Calculated properties

When the transition state of the gas-phase protolysis BCl2F + HF → BClF2 + HCl (singlet path) is calculated with ωB97X-D3(BJ), the unsigned imaginary frequency νi is 937 cm^-1 and the sum of Hirshfeld charges on the atoms of the first reactant is -0.10 e.
We ran rev-vdW-DF2//r²SCAN+rVV10 on the reaction Si-H* + BEt3 → Si-BEt2* + C2H6 (ligand exchange on a hydrogen-ended surface) on 2×1-reconstructed Si(100) surface with each dimer atom capped by a single hydrogen atom (1.18 nm² cell) (remark: not checked against measurements) and found that its adsorption energy E_ads of the reactant (negative = exothermic) is -0.51 eV, its reaction energy with reactants and products at infinite separation is -0.33 eV, its reaction energy at the best site found, after byproduct desorption and relative to the separated reactants is -0.39 eV, its E(adsorbed products before desorption) − E(separated reactants) is -0.53 eV and its volatile by-product desorption energy is 0.20 eV.
When a free-standing 0.45 nm diameter [10-10] nanowire of TaSi2 (P6222) (9 atoms per repeat, as Ta3Si6) is calculated with PBEsol on rescaled r²SCAN geometries (remark: this method missed its lab check on elements' work functions; partly reconstructed from the ideal cut), the workfunction ϕ is 4.48 eV.
We ran rev-vdW-DF2 on Ni(dmap)2 adsorbed on Ni/Si-terminated NiSi(111) precovered with 7.8 Ni per nm² (1.54 nm² cell, dmap: 1-dimethylamino-2-propoxide) (remark: this method missed its lab check on clean surfaces; an adsorbed state may be short-lived; the clean surface was searched harder than the layer; it binds differently on the clean surface) and found that its change in adsorbate binding energy from the clean surface (positive = weakened, negative = strengthened) is 1.46 eV.
When the band of the Si-N stretch of NH2 bonded to Si (3 modes per cell) at the reacting site before the step N-H* + Hf(NMe2)4 → N-Hf(NMe2)3* + HNMe2 on amorphous Si3N4 with 4.3 NH2 and 4.3 NH per nm² (1.2 nm² cell) is calculated with r²SCAN+rVV10 (remark: such values missed their lab check in r2SCAN+rVV10; one small patch, and a learned potential made the glass), the intensity-weighted mean harmonic frequency is 828 cm^-1 and the harmonic wavenumber with deuterium substituted for hydrogen is 779 cm^-1.
When a surface Mg atom (bonded to 5 O; 2.2 Å below the adsorbate-free surface's top heavy atom) beside the adsorbed product of the step Si2Cl6 → SiCl3* + SiCl3* (SiCl3 = trichlorosilyl) on clean (100) surface of MgO (coverage 0.71 per nm²) is calculated with HSE06 ΔSCF on r²SCAN+rVV10 geometries (remark: its lab check passed, but had no case like this; the product may have lower forms), the Mg 2p3/2 CLS relative to the substrate component is 0.51 eV.
We ran BEEF-vdW on rev-vdW-DF2 geometries on an ordered monolayer of the alcohol C4H10O (R-OH → RO* + ½ H2, R = butyl) on bare Ag(111) (4.63 molecules per nm², 1 per cell) (remark: this kind of calculation missed its lab check; such changes were mostly too negative) and found that its work-function modification Δϕ due to the coating is -0.69 eV.
We ran PBEsol ΔSCF on r²SCAN+rVV10 geometries on an N atom (in H7NSi3; bonded to 3 Si) of reacted trisilylamine (split into H7NSi3 (on N) and 2 × H (on Al)) on clean (10-10) surface of AlN (coverage 1.08 per nm²) (remark: not checked against measurements; other products may be lower) and found that its nitrogen 1s core-electron binding energy shift (ΔCEBE) from N bonded to 3 Si in gaseous SiH3(NSi2H6) is -0.88 eV.
When a Se substitutional on O in normal spinel MgAl2O4 is calculated with G0W0@r²SCAN + r²SCAN relaxation energies (remark: an unsure finite-size correction; a charge may not be stable; the host's gap may be too narrow; not converged with the cell's size; not checked against measurements), the E(4+/3+) - E_VBM is 1.93 eV.
When an Ag substitutional on Si in zinc blende Si0.5Ge0.5 (F-43m) (an ordered alloy, charge -2, spin 1/2, about C1 symmetry, nucleus: Si with 4 Ge at 2.39 to 2.41 Å, 2.39 Å from the atom with the most spin) is calculated with DD-PBE0 on HSE06 geometries (remark: the isotropic part lacks core polarization), the Si-29 contact hyperfine constant is -10.9 MHz and the A_dip(²⁹Si) (A∥ = A_iso + 2A_dip) is -3.07 MHz.
When the aqueous reaction GeF3-OSi(OH)3 + HF (Ge–O cleavage, Ge silicate cluster model) (3 further explicit waters, etchant at 1 mol/L, associative path) is calculated with ωB97M-V/C-PCM//B3LYP-D4 (remark: this method missed its lab check; the change with temperature is unreliable), the log10 of the pseudo-first-order Eyring rate constant per bond in s⁻¹ at 80 °C and 1 mol/L etchant is 5.4.
When the band of the Si-O stretch of OH bonded to Hf and Si (one mode per cell) at the reacting site before the step O-HfCl3* + glycol → O-HfCl2(OCH2CH2OH)* + HCl (earlier: HfCl4 binds at O-H and loses Cl as HCl) on α-cristobalite SiO2(101) with 4.9 single silanols per nm² (1.6 nm² cell) is calculated with r²SCAN+rVV10, the mean bond distance of the stretching bonds is 1.675 Å and the Cartesian spring constant between the bonded atoms along the internuclear axis is 18.7 eV/Å².
When an Al substitutional on Zr paired with an interstitial H atom in ordered Hf0.5Zr0.5O2 (Pc) (net spin 1 μB at charge -1 and 0 μB at charge -2, in a metastable form at charge -1) is calculated with DD-r²SCAN (remark: one charge is never the lowest (negative U); such values missed their lab check), the classical (Franck-Condon) emission energy for radiative electron capture at charge -1 is 0.97 eV and the Franck-Condon photoionization energy for electron release from charge -2 is 5.39 eV.
When an O atom (bonded to 2 In, 1 Ga and 1 Zn; 3.85 Å from the defect) at interstitial H (charge +1; as a hydroxyl; nearest metals Zn at 2.3 Å, In at 2.6 Å, In at 2.6 Å, In at 2.6 Å and In at 3.0 Å) in amorphous indium gallium zinc oxide with an atomic ratio of In:Ga:Zn = 3:1:1 is calculated with DFT (r2SCAN) (remark: such values missed their lab check; a learned potential made the glass; the structure isn't a minimum in HSE06; includes a lasting rearrangement of the glass), the ¹⁷O quadrupolar coupling constant C_Q is 3.94 MHz and the quadrupolar asymmetry parameter ηQ is 0.20.
We ran DFT (PBEsol) on Ru diffusion along the Σ3 (112)[1-10] symmetric tilt grain boundary in fcc Rh (remark: the same calculation in r2SCAN missed its lab check) and found that its activation energy for diffusion along [1-10] (including any defect formation energy) is 2.96 eV and its activation energy for diffusion along [11-1] (including any defect formation energy) is 2.96 eV.
We ran r²SCAN+rVV10 on the etch step (*Ge)2(*GeH)GeCl + H2O(g) → (*Ge)2GeCl(OH) + *GeH2 (H2O breaking the Ge-Ge dimer bond) on Ge(100)-2×1 with the dangling bond of every dimer atom saturated by one H (1.28 nm² cell) and found that its ZPE correction to the activation energy from the adsorbed state is -0.02 eV, its zero-point correction to the barrier measured from the separated reactants is 0.04 eV, its ΔE_ZPE of adsorption into the pre-reaction state is 0.06 eV and its ZPE(product) − ZPE(separated reactants) is -0.01 eV.
When an O atom (bonded to 2 Ga and 1 Zn; 3.77 Å from the defect) at an O vacancy (charge +2; the missing O was bonded to 1 Ga and 3 Zn; nearest metals Zn at 2.3 Å, Zn at 2.4 Å, Zn at 2.7 Å, Ga at 3.0 Å and Ga at 3.5 Å) in a-Ga-Zn-O (cation ratio Ga:Zn = 1:2) is calculated with HSE06 on r²SCAN geometries (remark: such values missed their lab check; a learned potential made the glass), the ¹⁷O quadrupolar coupling constant C_Q is 5.40 MHz.
We ran harmonic transition-state theory on RPBE//rev-vdW-DF2 on the dissociative step O2* → 2 O* on the Ru(0001) slab precovered to 1.3 hfac nm⁻² (1.59 nm² cell, hfac: hexafluoroacetylacetonate) (remark: no saddle was found on the path) and found that its common logarithm of the rate constant of the back reaction in s⁻¹ per site, at 300 °C and unit coverages is -20.1.
When the reaction MoH2Cp2* → MoH2(cyclo[CCHCHCHCH])(Cp)* + H* on Mo(110) precovered with 6.8 O per nm² (1.75 nm² cell) is calculated with harmonic transition-state theory on optB88-vdW//rev-vdW-DF2 (remark: the same calculation in rev-vdW-DF2 missed its lab check on clean surfaces' barriers; an adsorbate's ring lies on the surface, and has nearly left its metal; may be too fast, as any rise to the separated fragments isn't counted), the log10 of the forward rate coefficient in s⁻¹ at 200 °C is 0.4, the log10 of the forward rate coefficient in s⁻¹ at 300 °C is 2.6 and the log10 of the forward rate coefficient in s⁻¹ at 400 °C is 4.2.
When an O atom (of a hydroxyl; neighbours Ga at 1.89 Å (which has 4 O), Ga at 1.91 Å (5 O); H at 0.972 Å; 0.97 Å from the defect) at interstitial H (charge -1; as a hydroxyl; nearest metals Ga at 2.5 Å, Ga at 2.6 Å, Ga at 2.8 Å, Ga at 3.0 Å and Ga at 3.2 Å) in a-In-Ga-O (cation ratio In:Ga = 1:5) is calculated with DFT (r2SCAN) (remark: not checked against measurements; a learned potential made the glass; metals trap two of the electrons, and in HSE06 such forms are almost never as stable as charge +1; includes a lasting rearrangement of the glass; without the cell's charged background, about 0.2 eV higher per unit of positive charge; with the core hole its sign may differ), the initial-state oxygen 1s core-electron binding energy minus its mean value in the film without defects is 1.26 eV and the defect-induced initial-state shift in the O 1s binding energy of the same atom is 0.98 eV.
We ran DFT (r2SCAN) on a free-standing 0.61 nm diameter [001] nanowire of PdSi (Pnma) (12 atoms per repeat, as Pd6Si6, 300 K, current along the wire) (remark: not checked against measurements) and found that its ballistic conductance Gb is 1.50 G₀, its G_ballistic/A is 0.401 ×10¹⁵ S/m², its ratio of ballistic conductance per cross-sectional area to that of the bulk is 0.876 and its electrical conductivity normalized to the bulk value for the same constant relaxation time is 0.251.
When the reactant complex (RC) for the insertion reaction SiCl(CH3)3 + GeH2 → CH3GeH2SiCl(CH3)CH3 in the gas phase (singlet) is calculated with ωB97X-D3(BJ), the r_Si–C (bond cleaved in the reaction) is 1.85 Å, the Mayer bond order of the reaction's scissile Si–C bond is 1.18, the separation of the silicon and germanium atoms between which the reaction forms a bond is 3.84 Å, the Si–Ge Mayer BO (bond made in the reaction) is 0.03, the separation of the germanium and carbon atoms between which the reaction forms a bond is 3.99 Å and the Ge–C Mayer BO (bond made in the reaction) is 0.00.
We ran hybrid DFT (HSE06) on interstitial H near the Si(001)/Si3N4 interface (0.4 Å into the amorphous Si3N4 from interface 1, bonded to 1 N at charge +1, bonded to 1 Si at charge -1) (remark: one site in one model; its depth differs with its charge) and found that its total spin moment in charge state +1 is 0.00 μ_B, its shortest bond distance from the H atom, to a neighbouring N, charge state +1 is 1.021 Å and its IAO charge on the hydrogen atom (q = +1) is 0.33 e.
When cleavage on the (110) plane of BaTiO3 (P4mm) (tetragonal perovskite structure, a cut that shares one atomic plane's atoms between the two sides, with O outermost on both sides) is calculated with DFT (r2SCAN) (remark: not checked against measurements; in r2SCAN the structure is unstable, or nearly so, even before it's strained; may depend on the slab's thickness), the relaxed work of separation W_sep in the 1×1 surface cell (both surfaces combined) is 2.42 J/m2.